DFT results

* Fe2 Ga1 Ti1 (#123): PET-OMat-S (machine-learned potential) elastic constant C44 82.96 GPa, highest zone-centre vibration of the computed cell 285.6 cm⁻¹, Poisson's ratio (Hill average) 0.263, longitudinal speed of sound in a polycrystal 5.850 km/s, transverse speed of sound in a polycrystal 3.316 km/s, elastic Debye temperature 472.4 K
* P2 Sc1 Zr3 (#107): PET-OMAD-S (machine-learned potential) elastic constant C44 70.34 GPa, highest zone-centre vibration of the computed cell 327.4 cm⁻¹, Poisson's ratio (Hill average) 0.281, longitudinal speed of sound in a polycrystal 5.996 km/s, transverse speed of sound in a polycrystal 3.307 km/s, elastic Debye temperature 418.3 K
* Cs2MoI3Br3 (P-3m1), 2 + 2 superlattice: PET-OMat-S (machine-learned potential) elastic constant C44 0.47 GPa, Poisson's ratio (Hill average) 0.329
* ordered Hg0.75Zn0.25Se0.5Te0.5 (#156): MACE-MPA-0+D3(BJ) (machine-learned potential) elastic constant C44 10.63 GPa, highest zone-centre vibration of the computed cell 195.3 cm⁻¹, Poisson's ratio (Hill average) 0.370, longitudinal speed of sound in a polycrystal 2.872 km/s, transverse speed of sound in a polycrystal 1.303 km/s, elastic Debye temperature 139.6 K
* SrPtSi2Ge (I4mm): PET-OMAD-S (machine-learned potential) elastic constant C44 45.46 GPa, highest zone-centre vibration of the computed cell 339.6 cm⁻¹, Poisson's ratio (Hill average) 0.304, longitudinal speed of sound in a polycrystal 4.523 km/s, transverse speed of sound in a polycrystal 2.400 km/s, elastic Debye temperature 300.1 K
* Au1 Ni2 (#164): EAM (force field) elastic constant C44 37.49 GPa, highest zone-centre vibration of the computed cell 240.8 cm⁻¹, Poisson's ratio (Hill average) 0.373, longitudinal speed of sound in a polycrystal 3.673 km/s, transverse speed of sound in a polycrystal 1.651 km/s, elastic Debye temperature 234.0 K
* CsSrSb (P4/nmm): PET-OMAD-S (machine-learned potential) elastic constant C44 3.75 GPa, Poisson's ratio (Hill average) 0.316, longitudinal speed of sound in a polycrystal 2.454 km/s, transverse speed of sound in a polycrystal 1.272 km/s, elastic Debye temperature 118.2 K
* Ba2PtCuBiSb (P-6m2), 1 + 1 superlattice: PET-MAD-S 1.6 (machine-learned potential) elastic constant C44 25.15 GPa, highest zone-centre vibration of the computed cell 161.8 cm⁻¹, Poisson's ratio (Hill average) 0.304, longitudinal speed of sound in a polycrystal 3.265 km/s, transverse speed of sound in a polycrystal 1.731 km/s, elastic Debye temperature 185.0 K